According to AM05, Pt-site Al in L12 PtNi3 in Pm-3m, #221 (1 out of 8) has a density of states within about 0.4 eV of the Fermi level of 1.511 states/eV per atom, a spin polarisation near the Fermi level of -50.19 %, a net spin moment of the cell of 16.9 μB and a largest spin moment on one atom of 0.649 μB.
At the HSE12s level, O-site C in LaSnO in P4/nmm, #129 (1 out of 8) shows a density of states within about 0.4 eV of the Fermi level of 0.319 states/eV per atom.
According to HSE06, a neutral O interstitial in Pt3AuZn2 in P4/mmm, #123 (simulation box of 24 atoms) has a density of states within about 0.4 eV of the Fermi level of 0.266 states/eV per atom.
According to PBEsol, neutral Sn on the Zr site (15-fold site) in Zr5AlSn2 in C2/c, #15 (simulation box of 32 atoms) has a density of states within about 0.4 eV of the Fermi level of 0.846 states/eV per atom.
According to HISS, a sheet of Ta2CS2 has a density of states within about 0.4 eV of the Fermi level of 0.205 states/eV per atom.
At the r2SCAN level, WSn3S4Se4 in R3m shows a density of states within about 0.4 eV of the Fermi level of 0.396 states/eV per atom.
According to PBEsol, Ir-site Co in Y3Ir2Pd in Cmmm, #65 (25% Co doping) has a density of states within about 0.4 eV of the Fermi level of 0.521 states/eV per atom, a spin polarisation near the Fermi level of -4.81 %, a net spin moment of the cell of 0.437 μB and a largest spin moment on one atom of 0.644 μB.
According to PBEsol, Al-site Pb in ZrNiCuAl in F-43m, #216 (1 out of 8) has a density of states within about 0.4 eV of the Fermi level of 0.420 states/eV per atom.
At the TASK level, a neutral P vacancy in InB4N4P in R3m, #160 (simulation box of 40 atoms) shows a density of states within about 0.4 eV of the Fermi level of 0.087 states/eV per atom.
According to HSE06, In2Al2N3P in Pm, #6 has a density of states within about 0.4 eV of the Fermi level of 0.026 states/eV per atom.
According to HSE06, Se-site As (site 1 of 3) in Sn5TeSe5 in P-1, #2 (1 out of 15) (remark: doubtful: the cells may differ in a second way, such as a distortion that only some of them made, so their differences needn't come from the stated change) has a density of states within about 0.4 eV of the Fermi level of 0.191 states/eV per atom.
At the PBEsol level, neutral Co on the Au site (8-fold site) in CoPdAu2In in P3m1, #156 (simulation box of 30 atoms) shows a density of states within about 0.4 eV of the Fermi level of 1.028 states/eV per atom, a spin polarisation near the Fermi level of -6.91 %, a net spin moment of the cell of 1.395 μB and a largest spin moment on one atom of 1.896 μB.
According to r2SCAN, Cu-site Ag in La2Pd2Cu in C2/m, #12 (1 out of 6) has a density of states within about 0.4 eV of the Fermi level of 0.712 states/eV per atom.
According to r2SCAN+D3(BJ), a neutral As vacancy (site 1 of 2) in La4BiAs2Se in P2/m (32-atom cell) has a density of states within about 0.4 eV of the Fermi level of 0.408 states/eV per atom.
According to vdW-DF2, W6Mo3Cr3C7N5 in P1, #1 has a density of states within about 0.4 eV of the Fermi level of 0.337 states/eV per atom.
At the BEEF-vdW level, rock-salt NbC in Fm-3m shows a density of states within about 0.4 eV of the Fermi level of 0.379 states/eV per atom.
At the LDA level, a neutral vanadium vacancy (13-fold site) in V6Ge2P in P31m, #157 (simulation box of 27 atoms) shows a density of states within about 0.4 eV of the Fermi level of 0.928 states/eV per atom.
According to r2SCAN+SOC, Be substituting for Au in A15 Ta3Au in Pm-3n (1 in 8) has a density of states within about 0.4 eV of the Fermi level of 0.931 states/eV per atom.
According to vdW-DF3-opt2, Hf-site Cu (13-fold site) in Hf3Te2 in I4/mmm, #139 (1 out of 15) has a density of states within about 0.4 eV of the Fermi level of 0.619 states/eV per atom.
According to LDA, Pb substituting for Ta (site 1 of 2) in TiTa2WN4 in P3m1 (1 in 8) has a density of states within about 0.4 eV of the Fermi level of 0.313 states/eV per atom.
At the HSE06 level, Ge-site Zn (4-fold site) in La2AgCu4Ge3 in P-4m2, #115 (1 out of 12) shows a density of states within about 0.4 eV of the Fermi level of 0.301 states/eV per atom.
At the LDA level, ZrTi2InB in P2/m, #10 shows a density of states within about 0.4 eV of the Fermi level of 0.715 states/eV per atom.
At the PBEsol level, Sr3Rh2Cu in R-3c shows a density of states within about 0.4 eV of the Fermi level of 0.629 states/eV per atom.
According to HSE06, neutral Zn on the Mg site (next to 1 Ir, 3 Mg and 12 Zn) in Mg3IrZn8 in P3m1, #156 (simulation box of 36 atoms) has a density of states within about 0.4 eV of the Fermi level of 0.229 states/eV per atom.